{"formula": "Mg3NiO4", "sg": "Pm-3m", "xc": "r²SCAN+U, at 300 K with vibrations", "r2SCAN+U volume at 300 K including vibrational effects [Å3/atom]": 9.41}
{"formula": "nickelous oxalate", "sg": "P21/c", "xc": "r²SCAN+U, at 300 K with vibrations", "r2SCAN+U volume at 300 K including vibrational effects [Å3/atom]": 10.04}
{"formula": "Na4ZnO3", "sg": "Cc", "xc": "r²SCAN+U, at 300 K with vibrations", "r2SCAN+U volume at 300 K including vibrational effects [Å3/atom]": 14.98}
{"formula": "Sr10Fe10O29", "sg": "Pmmm", "xc": "r²SCAN+U, at 300 K with vibrations", "r2SCAN+U volume at 300 K including vibrational effects [Å3/atom]": 11.93}